Simulation summary

tetragonal TiAlIr2Co8 (P-4m2) / r2SCAN (remark: doubtful) / atomic volume: 12.1 Å^3/atom
monoclinic ordered Sc2S0.5Se2.5 (C2/m), V_Sc^0 (next to 1 S and 5 Se), 30-atom cell, μ_i = μ_i(pure element) / r2SCAN / E_f: 6.43 eV